Relaxed structures from a DFT study of N on Te's site at the Te core of the 30° Shockley partial in CdTe (F-43m)

They can include metastable forms and reference structures, such as a clean host or a free molecule. Learned potentials proposed many of the starting structures, and made any amorphous part.

The defect in the dipole's cell (Cd288NTe287, charge +1), relaxed in r2SCAN:
576
Lattice="24.8616 -22.7179 1.0841 23.4425 22.7179 -1.3517 0 0 18.5481" pbc="T T T"
Te 14.396 10.824 -0.65
Cd 33.164 11.927 -0.696
Te 30.517 10.904 -0.567
Te 19.821 7.07 -0.472
Te 27.888 7.09 -0.456
Cd 30.542 8.075 -0.537
Te 22.48 10.851 -0.485
Cd 17.081 11.767 -0.541
Cd 25.156 11.808 -0.491
Te 17.12 14.628 -0.547
Te 25.172 14.645 -0.472
Cd 19.815 15.563 -0.475
Cd 27.844 15.628 -0.522
Te 27.902 18.456 -0.453
Cd 27.958 4.257 -0.356
Cd 22.501 8.01 -0.439
Te 19.886 18.413 -0.396
Cd 22.585 19.379 -0.386
Te 30.872 -0.517 -0.126
Cd 17.427 0.473 -0.121
Cd 25.509 0.463 -0.131
Cd 33.483 0.513 -0.132
Te 20.35 -4.255 0.128
Te 28.421 -4.278 0.072
Cd 31.1 -3.359 0.113
Cd 23.02 -3.319 0.062
Te 33.911 -8.052 0.246
Te 36.617 -4.213 0.206
Cd 14.961 -3.33 0.236
Te 17.756 -8.028 0.339
Cd 36.594 -7.099 0.329
Cd 12.348 -6.973 0.538
Te 12.261 -4.129 0.536
Cd 39.328 -3.383 0.606
Te 9.69 -7.961 0.669
Cd 7.138 -3.27 0.804
Te 47.641 -0.496 0.817
Te 7.395 -0.441 0.757
Te 39.595 -0.503 0.907
Cd 44.987 0.461 0.899
Cd 4.702 0.43 1.007
Te 4.908 3.276 1.319
Cd 7.623 4.176 1.254
Cd 39.957 4.379 1.317
Te 7.665 7.041 1.435
Te 39.928 7.183 1.398
Cd 37.236 0.765 1.567
Te 37.252 3.522 1.634
Cd 10.35 7.98 1.597
Cd 34.529 8.16 1.613
Te 34.511 10.977 1.615
Te 13.119 3.248 1.693
Cd 13.062 11.792 1.658
Cd 15.795 4.215 1.848
Te 15.765 7.064 1.764
Te 31.897 7.123 1.778
Cd 18.452 7.995 1.838
Te 18.442 10.846 1.783
Te 26.498 10.86 1.826
Cd 21.127 11.784 1.83
Cd 29.165 11.83 1.761
Te 21.152 14.63 1.845
Te 29.164 14.66 1.79
Cd 23.836 15.586 1.849
Cd 31.933 4.3 1.866
Te 23.858 7.071 1.885
Cd 26.527 8.025 1.862
Te 23.9 18.426 1.929
Cd 26.586 19.398 1.878
Te 21.265 3.294 1.967
Te 29.308 3.289 1.97
Cd 23.937 4.233 1.985
Te 18.79 -0.473 2.209
Te 26.862 -0.501 2.197
Te 34.872 -0.502 2.198
Cd 13.523 0.456 2.219
Cd 21.458 0.461 2.17
Cd 29.514 0.462 2.177
Cd 24.428 -18.463 2.426
Te 24.374 -4.266 2.386
Te 32.496 -4.277 2.446
Cd 18.965 -3.303 2.424
Cd 27.048 -3.337 2.379
Te 21.736 -19.426 2.502
Te 24.482 -15.624 2.52
Cd 27.175 -14.693 2.488
Te 27.184 -11.844 2.521
Te 29.853 -8.054 2.502
Te 21.777 -8.032 2.537
Cd 24.457 -7.104 2.486
Cd 35.184 -3.374 2.49
Cd 19.177 -14.616 2.615
Te 35.242 -11.875 2.643
Cd 21.825 -10.864 2.564
Cd 29.868 -10.905 2.554
Cd 16.386 -7.073 2.646
Cd 32.541 -7.142 2.56
Te 16.3 -4.247 2.564
Te 19.142 -11.795 2.657
Te 37.942 -8.053 2.664
Cd 13.744 -10.799 2.808
Te 13.698 -7.973 2.832
Cd 40.64 -7.151 2.853
Te 40.699 -4.283 2.923
Cd 8.383 -7.07 3.037
Cd 43.417 -3.364 3.008
Cd 11.052 -3.261 3.016
Te 8.394 -4.245 3.128
Te 43.618 -0.515 3.207
Cd 41.002 0.509 3.227
Cd 8.546 0.563 3.204
Te 3.336 -0.481 3.339
Te 11.14 -0.473 3.432
Cd 0.675 0.465 3.416
Te 41.196 3.315 3.613
Te 8.935 3.353 3.656
Cd 38.578 8.14 3.718
Cd 11.68 4.197 3.95
Te 11.695 7.054 3.939
Te 35.891 7.235 3.925
Cd 35.853 4.436 3.963
Te 14.402 10.837 3.992
Cd 33.162 11.879 3.959
Cd 14.389 7.969 4.079
Cd 30.535 8.057 4.102
Te 30.508 10.883 4.075
Cd 17.087 11.772 4.099
Cd 25.15 11.803 4.146
Te 17.119 14.631 4.092
Cd 27.839 15.608 4.119
Te 17.21 3.293 4.19
Te 33.286 3.324 4.192
Te 19.814 7.074 4.17
Te 27.881 7.077 4.182
Cd 22.495 8.008 4.199
Te 22.473 10.849 4.153
Te 25.162 14.64 4.167
Cd 19.813 15.562 4.165
Te 19.88 18.413 4.243
Te 27.88 18.44 4.197
Te 25.297 3.285 4.314
Cd 19.886 4.234 4.272
Cd 27.952 4.246 4.283
Cd 22.578 19.377 4.255
Te 22.826 -0.488 4.5
Te 30.875 -0.516 4.508
Cd 25.489 0.454 4.496
Cd 33.485 0.517 4.503
Te 14.886 -0.477 4.595
Cd 17.527 0.486 4.581
Te 25.735 -19.418 4.744
Cd 28.435 -18.468 4.714
Te 20.325 -4.253 4.741
Te 28.421 -4.28 4.706
Cd 31.1 -3.358 4.749
Cd 22.996 -3.32 4.689
Cd 20.444 -18.443 4.828
Te 28.501 -15.625 4.813
Cd 23.165 -14.664 4.844
Cd 31.205 -14.718 4.847
Cd 25.845 -10.897 4.84
Te 25.81 -8.054 4.803
Cd 20.411 -7.084 4.847
Cd 28.491 -7.127 4.816
Te 36.62 -4.213 4.844
Te 20.478 -15.612 4.919
Te 31.22 -11.858 4.869
Te 23.159 -11.827 4.875
Te 33.914 -8.062 4.89
Cd 14.988 -3.281 4.916
Cd 33.91 -10.932 4.966
Cd 17.787 -10.846 4.974
Te 17.737 -8.021 4.957
Cd 36.594 -7.1 4.969
Te 15.098 -11.76 5.11
Cd 12.39 -7.095 5.213
Cd 39.332 -3.382 5.245
Te 12.36 -4.28 5.298
Te 9.709 -8.02 5.351
Cd 7.103 -3.271 5.478
Te 39.607 -0.503 5.545
Te 47.622 -0.498 5.468
Cd 44.97 0.463 5.54
Te 7.271 -0.438 5.579
Cd 4.618 0.487 5.7
Cd 39.958 4.373 5.944
Cd 12.475 0.312 5.965
Te 4.878 3.318 5.965
Cd 7.591 4.236 6.004
Te 39.927 7.178 6.012
Te 7.663 7.085 6.108
Cd 37.242 0.758 6.196
Te 13.018 3.165 6.249
Te 37.253 3.515 6.263
Cd 10.376 7.95 6.288
Cd 34.526 8.145 6.26
Te 34.511 10.959 6.276
Cd 13.059 11.791 6.3
Te 15.731 6.973 6.399
Te 31.894 7.114 6.419
Te 18.425 10.812 6.421
Cd 29.159 11.82 6.401
Te 29.158 14.648 6.431
Cd 15.733 4.087 6.482
Cd 31.932 4.292 6.504
Te 23.853 7.069 6.522
Cd 18.404 7.953 6.478
Cd 26.523 8.02 6.5
Te 26.491 10.854 6.463
Cd 21.107 11.763 6.47
Te 21.139 14.613 6.483
Cd 23.822 15.575 6.49
Cd 26.57 19.384 6.534
Te 21.26 3.292 6.604
Te 29.307 3.284 6.607
Cd 23.93 4.232 6.623
Te 23.883 18.416 6.57
Te 26.861 -0.504 6.821
Te 34.875 -0.504 6.832
Cd 21.496 0.463 6.824
Cd 29.512 0.457 6.809
Te 18.846 -0.482 6.9
Te 24.369 -4.271 7.007
Cd 27.042 -3.339 7.009
Te 21.727 -19.424 7.141
Cd 24.417 -18.459 7.069
Cd 27.173 -14.68 7.139
Te 29.854 -8.068 7.138
Cd 24.452 -7.109 7.115
Te 32.493 -4.28 7.082
Cd 35.182 -3.376 7.126
Cd 18.972 -3.313 7.062
Te 24.481 -15.62 7.159
Cd 19.178 -14.624 7.244
Te 27.182 -11.836 7.163
Cd 21.823 -10.867 7.193
Cd 29.877 -10.925 7.19
Te 21.772 -8.035 7.158
Cd 32.537 -7.144 7.197
Te 16.322 -4.26 7.233
Te 35.246 -11.894 7.299
Te 19.141 -11.802 7.275
Te 37.941 -8.055 7.304
Cd 16.396 -7.074 7.286
Cd 13.756 -10.855 7.457
Te 13.734 -8.04 7.512
Cd 40.639 -7.153 7.494
Te 40.699 -4.286 7.563
Cd 43.417 -3.363 7.65
Cd 11.033 -3.249 7.628
Cd 8.377 -7.081 7.69
Te 8.381 -4.262 7.788
Te 43.62 -0.514 7.858
Cd 41.005 0.514 7.871
Te 3.288 -0.493 8.008
Cd 8.597 0.422 7.972
Cd 0.637 0.468 8.081
Te 11.175 -0.538 8.261
Te 8.9 3.265 8.338
Te 41.19 3.322 8.252
Cd 38.591 8.09 8.351
Cd 11.655 4.011 8.577
Cd 35.854 4.412 8.598
Te 11.706 6.919 8.6
Te 35.896 7.21 8.561
Te 14.394 10.806 8.625
Cd 33.155 11.895 8.609
Cd 14.369 7.934 8.698
Cd 30.536 8.059 8.741
Te 30.506 10.885 8.717
Cd 17.078 11.756 8.733
Te 17.116 14.617 8.73
Te 17.172 3.224 8.829
Te 33.283 3.313 8.828
Te 19.798 7.047 8.801
Te 27.882 7.081 8.82
Cd 22.477 7.993 8.833
Te 22.463 10.836 8.789
Cd 25.14 11.794 8.781
Te 25.154 14.63 8.803
Cd 19.81 15.556 8.804
Cd 27.827 15.609 8.753
Te 27.876 18.435 8.842
Te 25.303 3.287 8.948
Cd 19.836 4.2 8.896
Cd 27.956 4.25 8.919
Te 19.88 18.408 8.882
Cd 22.579 19.376 8.902
Te 14.782 -0.541 9.145
Te 22.871 -0.493 9.14
Te 30.868 -0.521 9.143
Cd 25.524 0.459 9.135
Cd 33.481 0.506 9.138
Cd 17.394 0.371 9.22
Te 28.414 -4.283 9.338
Cd 23.019 -3.326 9.324
Te 25.72 -19.415 9.388
Cd 28.417 -18.461 9.379
Te 25.802 -8.054 9.44
Cd 28.484 -7.13 9.445
Te 20.355 -4.266 9.374
Cd 31.094 -3.362 9.383
Cd 20.441 -18.44 9.471
Te 28.494 -15.619 9.465
Cd 23.161 -14.662 9.484
Cd 31.199 -14.718 9.528
Te 31.217 -11.859 9.521
Te 23.151 -11.825 9.511
Cd 25.839 -10.898 9.484
Te 33.911 -8.063 9.528
Cd 20.43 -7.095 9.483
Te 36.617 -4.216 9.481
Te 20.473 -15.609 9.558
Cd 17.802 -10.871 9.605
Cd 33.907 -10.932 9.606
Te 17.763 -8.049 9.582
Cd 36.591 -7.103 9.607
Cd 15.018 -3.265 9.602
Te 15.125 -11.816 9.743
Cd 12.379 -7.113 9.85
Te 12.372 -4.31 9.916
Cd 39.328 -3.384 9.881
Te 9.69 -8.003 10.023
Te 47.631 -0.5 10.147
Cd 7.115 -3.289 10.15
Te 39.6 -0.504 10.18
Cd 44.98 0.461 10.193
Te 7.261 -0.464 10.379
Cd 4.602 0.443 10.354
Te 4.872 3.285 10.603
Cd 39.956 4.372 10.591
Cd 7.6 4.152 10.705
Te 39.925 7.177 10.67
Cd 37.236 0.755 10.837
Te 7.665 7.02 10.761
Te 37.251 3.512 10.905
Cd 10.368 7.921 10.897
Cd 34.527 8.121 10.891
Te 34.517 10.933 10.902
Cd 13.054 11.775 10.93
Te 13.067 3.13 10.984
Te 15.744 7.006 11.033
Cd 29.157 11.833 11.038
Cd 15.747 4.144 11.104
Cd 31.932 4.284 11.141
Te 31.891 7.105 11.055
Cd 18.425 7.965 11.112
Cd 26.523 8.028 11.136
Te 18.432 10.821 11.057
Te 26.491 10.862 11.099
Cd 21.115 11.77 11.108
Te 21.148 14.618 11.121
Te 29.149 14.662 11.07
Cd 23.832 15.579 11.131
Te 21.266 3.295 11.223
Te 29.306 3.281 11.244
Te 23.855 7.074 11.155
Te 23.898 18.418 11.209
Cd 26.581 19.402 11.185
Cd 23.934 4.238 11.252
Cd 21.537 0.472 11.448
Te 18.899 -0.504 11.487
Te 26.865 -0.504 11.471
Te 34.869 -0.506 11.47
Cd 13.59 0.347 11.506
Cd 29.516 0.455 11.45
Cd 27.048 -3.34 11.648
Cd 24.42 -18.46 11.721
Te 24.374 -4.269 11.653
Te 32.489 -4.28 11.718
Cd 19.033 -3.327 11.706
Te 21.727 -19.424 11.783
Te 24.475 -15.621 11.801
Cd 27.172 -14.695 11.799
Te 27.177 -11.846 11.805
Cd 21.821 -10.868 11.835
Cd 29.862 -10.91 11.826
Te 29.847 -8.058 11.774
Te 21.775 -8.036 11.806
Cd 24.454 -7.107 11.756
Cd 32.533 -7.144 11.833
Te 16.396 -4.326 11.843
Cd 35.179 -3.378 11.762
Cd 19.174 -14.623 11.886
Te 35.244 -11.922 11.927
Te 19.138 -11.801 11.926
Te 37.937 -8.068 11.938
Cd 16.427 -7.145 11.921
Cd 13.774 -10.926 12.079
Te 13.769 -8.116 12.103
Cd 40.634 -7.16 12.128
Te 40.695 -4.292 12.198
Cd 11 -3.481 12.247
Cd 8.344 -7.013 12.348
Cd 43.413 -3.368 12.286
Te 8.294 -4.192 12.546
Te 43.607 -0.518 12.494
Cd 40.994 0.511 12.507
Te 3.347 -0.488 12.711
Cd 0.695 0.466 12.75
Te 10.911 -0.644 12.878
Te 41.189 3.317 12.894
Cd 8.078 0.283 13.05
Te 8.897 3.126 13.029
Cd 38.586 8.111 13.006
Cd 11.623 4.031 13.243
Cd 35.855 4.418 13.239
Te 11.692 6.926 13.233
Te 35.896 7.215 13.203
Cd 33.154 11.86 13.228
Cd 14.362 7.933 13.332
Te 14.391 10.807 13.26
Te 30.501 10.877 13.348
Te 19.823 7.075 13.439
Cd 30.534 8.051 13.376
Te 22.489 10.863 13.426
Cd 17.075 11.756 13.367
Cd 25.166 11.837 13.419
Te 17.115 14.618 13.365
Te 25.202 14.676 13.439
Cd 19.808 15.555 13.438
Cd 27.872 15.712 13.386
Te 17.216 3.285 13.454
Te 33.285 3.316 13.469
Cd 19.895 4.232 13.528
Te 27.879 7.078 13.455
Cd 22.503 8.02 13.47
Te 19.879 18.406 13.517
Te 27.989 18.543 13.47
Cd 22.58 19.365 13.533
Te 25.299 3.287 13.582
Cd 27.953 4.247 13.555
Te 14.972 -0.565 13.829
Te 22.855 -0.487 13.795
Te 30.872 -0.517 13.785
Cd 17.591 0.48 13.782
Cd 25.513 0.458 13.781
Cd 33.484 0.51 13.778
Te 25.74 -19.415 14.031
Te 20.365 -4.266 14.039
Te 28.416 -4.277 13.98
Cd 31.096 -3.358 14.021
Cd 23.029 -3.32 13.971
Cd 28.464 -18.521 14.054
Cd 20.438 -18.44 14.109
Te 28.501 -15.661 14.11
Cd 23.156 -14.662 14.124
Cd 31.187 -14.71 14.14
Te 31.212 -11.854 14.147
Cd 25.836 -10.894 14.12
Te 25.804 -8.051 14.079
Cd 20.434 -7.098 14.132
Cd 28.484 -7.124 14.085
Te 36.615 -4.219 14.116
Cd 15.062 -3.384 14.148
Te 20.469 -15.609 14.198
Te 23.15 -11.824 14.152
Cd 33.908 -10.941 14.23
Te 33.91 -8.069 14.159
Cd 36.59 -7.106 14.239
Cd 17.797 -10.871 14.258
Te 17.764 -8.047 14.253
Te 15.113 -11.792 14.418
Cd 12.422 -7.279 14.445
Te 12.467 -4.468 14.442
Cd 39.326 -3.386 14.517
Te 9.703 -8.039 14.617
Cd 7.072 -2.635 14.787
Te 39.597 -0.506 14.819
Te 47.61 -0.509 14.765
Cd 44.965 0.464 14.823
N 7.099 -0.452 14.852
Cd 5.046 0.281 14.943
Te 4.968 3.199 15.243
Cd 39.956 4.375 15.23
Cd 7.631 4.258 15.303
Te 39.927 7.179 15.312
Te 7.669 7.09 15.388
Cd 37.236 0.758 15.477
Te 37.252 3.515 15.546
Cd 10.381 7.952 15.533
Cd 34.53 8.139 15.531
Te 34.52 10.954 15.54
Te 13.152 3.253 15.601
Cd 13.061 11.79 15.566
Te 10.952 -0.643 15.68
Te 15.766 7.062 15.67
Te 31.896 7.116 15.692
Cd 18.453 7.998 15.749
Te 18.443 10.847 15.693
Te 26.501 10.87 15.734
Cd 21.13 11.786 15.742
Cd 29.165 11.846 15.668
Te 29.158 14.678 15.691
Cd 15.839 4.217 15.754
Cd 31.933 4.294 15.779
Te 23.862 7.078 15.793
Cd 26.53 8.035 15.772
Te 21.157 14.631 15.755
Cd 23.843 15.588 15.757
Te 23.909 18.426 15.843
Cd 26.59 19.414 15.771
Te 21.271 3.299 15.869
Te 29.307 3.287 15.881
Cd 23.942 4.24 15.891
Cd 13.586 0.488 16.028
Te 26.865 -0.5 16.112
Te 34.87 -0.505 16.109
Cd 21.504 0.473 16.102
Cd 29.516 0.46 16.09
Te 18.844 -0.479 16.153
Cd 24.42 -18.461 16.35
Te 24.379 -4.267 16.299
Cd 19.019 -3.308 16.348
Cd 27.052 -3.336 16.291
Te 21.727 -19.423 16.418
Te 24.475 -15.621 16.435
Cd 27.17 -14.689 16.418
Te 27.177 -11.842 16.437
Te 29.849 -8.055 16.409
Cd 24.458 -7.105 16.398
Te 32.492 -4.277 16.354
Cd 35.181 -3.376 16.398
Cd 19.176 -14.623 16.529
Cd 21.825 -10.867 16.477
Cd 29.862 -10.907 16.456
Te 21.78 -8.035 16.452
Cd 32.535 -7.141 16.463
Te 16.363 -4.275 16.503
Te 35.249 -11.897 16.561
Te 19.142 -11.801 16.572
Te 37.94 -8.057 16.573
Cd 16.408 -7.103 16.567
Cd 11.025 -3.426 16.621
Cd 8.139 0.347 16.583
Cd 13.764 -10.859 16.755
Te 13.74 -8.038 16.817
Cd 40.639 -7.154 16.764
Te 40.697 -4.287 16.835
Cd 8.35 -6.996 16.9
Te 8.318 -4.157 16.916
Cd 43.415 -3.366 16.921
Te 43.606 -0.517 17.13
Cd 40.994 0.513 17.145
Te 3.382 -0.474 17.207
Cd 0.72 0.463 17.319
Te 8.968 3.075 17.537
Te 41.191 3.319 17.531
Cd 38.586 8.12 17.643
Te 35.896 7.224 17.84
Cd 11.659 4.063 17.87
Cd 35.854 4.425 17.877
Te 11.699 6.953 17.866
Cd 14.371 7.952 17.98
Te 17.212 3.296 18.109
Te 33.285 3.32 18.105
Te 25.303 3.293 18.222
Cd 19.897 4.226 18.179
Te 14.754 -0.501 18.421
Te 22.849 -0.486 18.43
Cd 28.468 -18.521 18.606
Te 25.749 -19.419 18.653
Cd 20.44 -18.441 18.746
Te 28.501 -15.661 18.722
Te 25.808 -8.05 18.719
Cd 28.49 -7.125 18.724
Te 20.473 -15.61 18.838
Cd 23.159 -14.662 18.759
Cd 31.176 -14.685 18.779
Te 23.155 -11.825 18.791
Te 31.211 -11.835 18.783
Cd 25.841 -10.893 18.756
Cd 20.429 -7.088 18.769
Cd 17.799 -10.853 18.895
Cd 33.905 -10.919 18.861
Te 15.118 -11.782 19.057
